Simulation summary

r²SCAN+rVV10 run on unsupported 8-cation-layer Hf0.5Zr0.5O2 (101) slab cleaved from the tetragonal P42/nmc phase, top and bottom each with 4 replacement(s) of one O by 2 F per 45 Å² cell, alternating atomic layers of Hf and Zr, (hkl) in the 3.6 × 3.6 × 5.2 Å setting (remark: not checked against measurements; the film left that phase as it relaxed, and what it became depends on the search) finished: spacing between cation layers 7 and 8 (counted from the face with the higher vacuum level) = 3.201 Å
r²SCAN+rVV10 run on a free-standing (101) film of 8 cation layers cut from polar orthorhombic (Pmn21) HfO2, indexed on a 3.4 × 5.1 × 3.8 Å cell, bare, faces named by its polarization as cut (remark: not checked against measurements; the film left that phase as it relaxed, and what it became depends on the search) finished: spacing between cation layers 7 and 8 (counted from the polarization's positive face) = 2.533 Å
r²SCAN+rVV10 run on a free-standing (011) film of 8 cation layers cut from polar orthorhombic (Pca21) ZrO2, polar axis c, 1×2 cell, with 3 × (OH⁻ added on the positive face and H⁺ added on the negative face) per 76 Å² cell (remark: not checked against measurements; it may have no barrier to the lower form; only metastable) finished: spacing between cation layers 7 and 8 (counted from the polarization's positive face) = 1.679 Å